Computed values

1. Ag2AuAlF6 (space group C2/m): r2SCAN+SOC Seebeck coefficient at zero doping and T = 900 K -743 μV/K
2. Cu3P11 (space group Cm): r2SCAN largest squared electromechanical coupling factor for thickness-shear vibration 0.5 %, largest effective transverse piezoelectric coefficient of a clamped film 0.17 C m⁻², maximum energy harvesting figure of merit 0.28 GPa